Compound & Space group & Case & Functional & Computed minimum vertical band gap [eV] \\
\hline
AlNaP2Se6 & C2 & free-standing 2D crystal, 2-layer-thick film & HSE06+D3 & 3.148 \\
Cs2OsO2F4 & C2/m & (010) surface, 12.6 Å film & HSEsol+SOC & 2.702 \\
K2Se5 & C2/m & - & GW (G₀W₀@r²SCAN) & 2.116 \\
In2TeS & R3m & - & r²SCAN+D3(BJ) & 0.634 \\
Sn2CdI6 & C2/m & free-standing 2D crystal, 2-layer-thick film & TASK & 2.910 \\
(010) SnSi3 surface & Imm2 & H-terminated 13.2 Å slab & N12-SX & 1.118 \\
(11-20) CuSrP surface & P-6m2 & slab thickness = 10.1 Å & HSE06 & 0.777 \\
(100) CdMgS2 surface & P-4m2 & slab thickness = 10.2 Å & HISS & 3.630 \\